Computed values

* La on Ni's site in amorphous Ni50Ta50, mean over sites: DFT (r2SCAN) (remark: not checked against measurements; a learned potential made the glass; only 2 sites gave a value) site-substitution energy against elemental bulk La and Ni 3.46 eV
* In substituting for one Si atom at a depth of 1.9 Å in Co/Si-terminated CoSi2(110): rev-vdW-DF2 (remark: this method missed its lab check on pure metals) substitutional incorporation energy (In source: gaseous InH3 minus 3/2 H2, Si sink: crystalline Si) -0.19 eV, segregation energy E_seg with respect to the same type of site at a depth of 3.8 Å (negative if this site is favoured) 0.02 eV
* Zn substituting for one Si atom at a depth of 5.0 Å in Ni/Si-terminated NiSi(010), cell edges b₀ < a₀ < c₀: RPBE on rescaled rev-vdW-DF2 geometries (remark: the same calculation in rev-vdW-DF2 missed its lab check on pure metals) substitution energy E_sub (Zn on the Si site, elemental solid reference states) 0.69 eV
* Ge_Ru substitutional defect in amorphous Ru72B28, averaged over sites: RPBE on r²SCAN geometries (remark: not checked against measurements; a learned potential made the glass) site-substitution energy against elemental bulk Ge and Ru 0.04 eV
* substitutional Pt on a top-layer site of the ferromagnetic Ni(111) surface: RPBE on rescaled rev-vdW-DF2 geometries (remark: the same calculation in rev-vdW-DF2 missed its lab check on pure metals) Pt_Ni defect formation energy (μ_Pt from solid Pt, μ_Ni from ferromagnetic bulk Ni) -0.61 eV, segregation energy E_seg with respect to the same type of site at a depth of 4.0 Å (negative if this site is favoured) -0.40 eV
* Ni-terminated δ-Ni2Si(100) with Rh substituted for one first-layer Ni atom, cell edges b₀ < a₀ < c₀: BEEF-vdW on rescaled rev-vdW-DF2 geometries (remark: the same calculation in rev-vdW-DF2 missed its lab check on pure metals; the clean slab may be magnetic; run without spin, though it may be magnetic) Rh_Ni defect formation energy (μ_Rh from solid Rh, μ_Ni from ferromagnetic bulk Ni) -0.23 eV
* Nb_Ir substitutional defect in amorphous Ir45Ta55, averaged over sites: PBEsol on r²SCAN geometries (remark: not checked against measurements; a learned potential made the glass; only 2 sites gave a value) site-substitution energy against elemental bulk Nb and Ir 0.94 eV
* Ir in place of one Co atom 3.0 Å below the Co/Si-terminated CoSi(100) surface: BEEF-vdW on rescaled rev-vdW-DF2 geometries (remark: the same calculation in rev-vdW-DF2 missed its lab check on pure metals; the clean slab may be magnetic) Ir_Co defect formation energy (μ_Ir from solid Ir, μ_Co from ferromagnetic bulk Co) 0.15 eV
* P_Ta substitutional defect in amorphous Ru50Ta50, averaged over sites: PBEsol on r²SCAN geometries (remark: not checked against measurements; a learned potential made the glass; only 2 sites gave a value) site-substitution energy against elemental bulk P and Ta -0.17 eV
* Au_Ta substitutional defect in amorphous Ta4N, averaged over sites: RPBE on r²SCAN geometries (remark: not checked against measurements; a learned potential made the glass) site-substitution energy against elemental bulk Au and Ta 0.93 eV
* Ir_Si defect 4.6 Å beneath the Si/Ti-terminated (131) surface of C54 TiSi2, shortest axis a, longest axis c: RPBE on rescaled rev-vdW-DF2 geometries (remark: the same calculation in rev-vdW-DF2 missed its lab check on pure metals) substitution energy E_sub (Ir on the Si site, elemental solid reference states) 0.91 eV
* substitutional Sc at the Ti site 1.3 Å below the Al-terminated γ-TiAl(110) surface, indices given with respect to the four-atom unit cell: rev-vdW-DF2 (remark: this method missed its lab check on pure metals) substitution energy E_sub (Sc on the Ti site, elemental solid reference states) 0.03 eV, segregation energy E_seg with respect to the same type of site at a depth of 4.2 Å (negative if this site is favoured) -0.19 eV
* Zr in place of one W atom 1.2 Å below the Si-terminated tetragonal WSi2(112) surface: r²SCAN+rVV10 on rescaled rev-vdW-DF2 geometries (remark: the same calculation in rev-vdW-DF2 missed its lab check on pure metals) substitution energy E_sub (Zr on the W site, elemental solid reference states) -0.34 eV, segregation energy E_seg with respect to the same type of site at a depth of 5.1 Å (negative if this site is favoured) -0.92 eV
* Pd_Ta substitutional defect in amorphous TaC, averaged over sites: RPBE on r²SCAN geometries (remark: not checked against measurements; a learned potential made the glass) site-substitution energy against elemental bulk Pd and Ta 1.96 eV
* Re on W's site in amorphous WSi2, mean over sites: DFT (r2SCAN) (remark: not checked against measurements; a learned potential made the glass) site-substitution energy against elemental bulk Re and W -0.32 eV
* Al-terminated NiAl(100) slab with one Sn atom substituted for Al in its uppermost atomic plane: rev-vdW-DF2 (remark: this method missed its lab check on pure metals; the clean slab may be magnetic) substitutional defect formation energy with chemical potentials from solid α-Sn and solid Al -0.19 eV
* Pt in place of one Ta atom 0.9 Å below the N-terminated ε-TaN(10-11) surface: rev-vdW-DF2 (remark: this method missed its lab check on pure metals; a host atom moved far off its site) substitution energy E_sub (Pt on the Ta site, elemental solid reference states) 2.19 eV, segregation energy E_seg with respect to the same type of site at a depth of 3.3 Å (negative if this site is favoured) -1.70 eV
* substitutional Pd on the Rh site 0.5 Å below the Si-terminated (011) surface of MnP-type RhSi, cell edges b₀ < a₀ < c₀: r²SCAN+rVV10 on rescaled rev-vdW-DF2 geometries (remark: the same calculation in rev-vdW-DF2 missed its lab check on pure metals) substitution energy E_sub (Pd on the Rh site, elemental solid reference states) 0.25 eV, segregation energy E_seg with respect to the same type of site at a depth of 3.3 Å (negative if this site is favoured) -0.21 eV
* Mg on Ta's site in amorphous TaB2, mean over sites: DFT (r2SCAN) (remark: not checked against measurements; a learned potential made the glass) site-substitution energy against elemental bulk Mg and Ta 1.29 eV
* Na_Ti substitutional defect in amorphous Ru50Ti50, averaged over sites: RPBE on r²SCAN geometries (remark: not checked against measurements; a learned potential made the glass; only 1 site gave a value) site-substitution energy against elemental bulk Na and Ti 3.20 eV
* Sc substituting for one Al atom at a depth of 2.2 Å in Al/Rh-terminated RhAl(110): RPBE on rescaled rev-vdW-DF2 geometries (remark: the same calculation in rev-vdW-DF2 missed its lab check on pure metals) substitution energy E_sub (Sc on the Al site, elemental solid reference states) 0.22 eV, segregation energy E_seg with respect to the same type of site at a depth of 4.3 Å (negative if this site is favoured) -0.01 eV
* single Rh-for-Mo substitution 2.4 Å under the terminating Si plane of Mo3Si(110): BEEF-vdW on rescaled rev-vdW-DF2 geometries (remark: the same calculation in rev-vdW-DF2 missed its lab check on pure metals) substitution energy E_sub (Rh on the Mo site, elemental solid reference states) 0.31 eV, segregation energy E_seg with respect to the same type of site at a depth of 4.1 Å (negative if this site is favoured) -0.27 eV
* Pd_Nb substitutional defect in amorphous NbN, averaged over sites: RPBE on r²SCAN geometries (remark: not checked against measurements; a learned potential made the glass) site-substitution energy against elemental bulk Pd and Nb 2.15 eV
* Ni in place of one Mo atom 4.6 Å below the Mo(100) surface: rev-vdW-DF2 (remark: this method missed its lab check on pure metals; run without spin, though it may be magnetic) substitutional defect formation energy E_f (μ_Ni from ferromagnetic bulk Ni, μ_Mo from bulk Mo) 0.89 eV
* single Mg-for-Mo substitution 4.6 Å deep in the Si-terminated (10-11) slab of hexagonal MoSi2: BEEF-vdW on rescaled rev-vdW-DF2 geometries (remark: the same calculation in rev-vdW-DF2 missed its lab check on pure metals) substitution energy E_sub (Mg on the Mo site, elemental solid reference states) 2.74 eV
* Si on Ta's site in amorphous Ta39Al14N47, mean over sites: DFT (r2SCAN) (remark: not checked against measurements; a learned potential made the glass) site-substitution energy against elemental bulk Si and Ta 1.97 eV
* substitutional Pd on a top-layer site of the ferromagnetic Co(0001) surface: BEEF-vdW on rescaled rev-vdW-DF2 geometries (remark: the same calculation in rev-vdW-DF2 missed its lab check on pure metals) Pd_Co defect formation energy (μ_Pd from solid Pd, μ_Co from ferromagnetic bulk Co) -0.26 eV, segregation energy E_seg with respect to the same type of site at a depth of 4.0 Å (negative if this site is favoured) -0.68 eV
* Ga_Ru substitutional defect in amorphous Ru37Ta37N26, averaged over sites: PBEsol on r²SCAN geometries (remark: not checked against measurements; a learned potential made the glass; only 2 sites gave a value) site-substitution energy against elemental bulk Ga and Ru -0.32 eV
* Nb_Ni substitutional defect in amorphous Ni50Ta50, averaged over sites: PBEsol on r²SCAN geometries (remark: not checked against measurements; a learned potential made the glass; only 2 sites gave a value) site-substitution energy against elemental bulk Nb and Ni 1.14 eV
* Mg_W substitutional defect in amorphous Ru46W28N26, averaged over sites: PBEsol on r²SCAN geometries (remark: not checked against measurements; a learned potential made the glass; only 2 sites gave a value) site-substitution energy against elemental bulk Mg and W 0.18 eV
* substitutional Zr on one Si site 4.2 Å below the Si-terminated TaSi2(10-12) surface: r²SCAN+rVV10 on rescaled rev-vdW-DF2 geometries (remark: the same calculation in rev-vdW-DF2 missed its lab check on pure metals) substitution energy E_sub (Zr on the Si site, elemental solid reference states) 1.86 eV
* single Pd-for-Ir substitution 3.5 Å under the terminating Si plane of IrSi(011), cell edges b₀ < a₀ < c₀: rev-vdW-DF2 (remark: this method missed its lab check on pure metals) substitution energy E_sub (Pd on the Ir site, elemental solid reference states) -0.16 eV